First-principles data

crystal	theory	remark	shortest bond from adsorbate Rh to surface Rh [Å]	shortest bond from adsorbate P to surface Rh [Å]	shortest bond from adsorbate F to surface Rh [Å]	longest Rh-P bond length within the adsorbate [Å]	longest F-P bond length within the adsorbate [Å]
Rh(PF3)4 adsorbed on the Rh(111) surface	rev-vdW-DF2	some starts fell apart, so it may be short-lived	2.76	2.27	2.31	2.37	1.69